Simulation summary

Task: estimate the CCSD(T)//ωB97X-D3(BJ) result for the gas-phase dissociative ionization e⁻ + Hf(NH2)(NMe2) → Hf(NMe2) + NH2⁺ + 2 e⁻ (remark: not checked against measurements).
Answer: minimum energy thermochemically required for the reaction at 0 K 15.60 eV